At the DFT (r2SCAN) level, a Ge vacancy near the interface of pseudomorphic Si0.75Ge0.25 on Si(001) (7.6 Å into the Si0.75Ge0.25 from interface 1, at a site bonded to 2 Ge + 2 Si) (remark: one site in one model; the same calculation in HSE06 missed its lab check) shows a defect effective U parameter centered on charge state +1 of 0.10 eV and a defect effective U parameter centered on charge state 0 of 0.44 eV. According to LC-ωPBE-D3(BJ)/SMD//B3LYP-D4, the aqueous cleavage of the Si-N bond of Si(OH)3-NHSiH3 (a cluster model of silicon nitride) by H3PO4 (3 further explicit waters, etchant at 1 mol/L, associative path) (remark: this method missed its lab check) has a reactant-complex free energy at 25 °C, referenced to the free reactants of 26.3 kJ/mol, a free energy of the Si–O bond-forming transition state TS1 relative to the isolated reactants at 25 °C of 43.8 kJ/mol, a Gibbs free energy of the intermediate (adduct) relative to the separated reactants at 25 °C of 1.9 kJ/mol, a relative free energy of TS2 at 25 °C (Si-N cleavage, separated reactants taken as zero) of 21.9 kJ/mol and a G(product complex) − G(separated reactants) at 25 °C of -36.2 kJ/mol. According to r2SCAN on HSE06 geometries, the F_O–Al_Si center in alpha-quartz SiO2 (charge +1, spin 1/2, about C1 symmetry, nucleus: F with 1 Si at 1.68 Å and 1 Al at 1.81 Å, part of the defect, 2.77 Å from the atom with the most spin) (remark: HSE06, which gave the structure, may spread the hole too far; in a test radical the isotropic part was over 25% off the all-electron value) has a ¹⁹F isotropic hfc constant of -10.9 MHz and an axial component b of the fluorine-19 hyperfine interaction (A∥ = a_iso + 2b) of 1.05 MHz. According to PBEsol + Boltzmann transport with a constant mean free path, HfGa (space group Pbcm, orthorhombic) (r2SCAN structure, axes c < b < a) (remark: the same calculation in r2SCAN missed its lab check; so anisotropic that a polycrystal's value can lie far from the mean) has a 1/(e·abs(mean RH)) at 295 K of 1.15 ×10²² cm⁻³ and a carrier Hall mobility normalised to a mean free path of 1 nm at 295 K of 1.90 cm² V⁻¹ s⁻¹. According to DFT (LDA), tetragonal (P42/nmc) HfO2 with Mg on 6.25% of the cation sites and compensating vacancies on 3.12% of the O sites (clamped to the polar phase's (001) plane at 0% biaxial strain, in its own lowest orientation, one quasi-random Hf30Mg2O62 cell) (remark: not checked against measurements; the tetragonal cell is distorted, and is tetragonal only on average) has a direction-averaged optical permittivity of 5.01. At the DFT (r2SCAN) level, an In atom (bonded to 6 O; 3.87 Å from the defect) at interstitial H (charge -1; as a hydroxyl; nearest metals In at 2.6 Å, In at 2.6 Å, In at 3.2 Å, Ga at 3.3 Å and Zn at 3.7 Å) in amorphous In-Ga-Zn-O (In:Ga:Zn = 3:1:1) (remark: such values missed their lab check, which had only other elements; a learned potential made the glass; metals trap two of the electrons, and in HSE06 such forms are almost never as stable as charge +1) shows a ¹¹⁵In quadrupole coupling C_Q (eQV_zz/h) of -199 MHz and a quadrupolar asymmetry of 0.89. According to PBEsol ΔSCF on r2SCAN+rVV10 geometries, a surface Cu atom (bonded to 9 Cu, and to Si of the adsorbate; level with the adsorbate-free surface's top heavy atom; Cu-Cu 2.48 to 2.55 Å, Cu-adsorbate Si 2.73 Å) beside the adsorbed product of the step SiH2Cl2 → SiH2Cl* + Cl* on pristine Cu(111) (coverage 1.14 per nm²) (remark: its lab check passed, but had no case like this; the product may have lower forms) has a Cu 2p3/2 core-electron binding energy (CEBE) from EF on a scale anchored to one measured line of 932.62 eV and a XPS chemical shift of Cu 2p3/2 from the substrate component of -0.19 eV. According to PBE0-D3(BJ)//ωB97X-D3(BJ), the gas-phase dissociative electron attachment e⁻ + nBuSH → nBu⁻ + SH (parent molecule: 1-butanethiol) (remark: not checked against measurements) has a thermodynamic energy threshold E_thr at 0 K of 3.25 eV.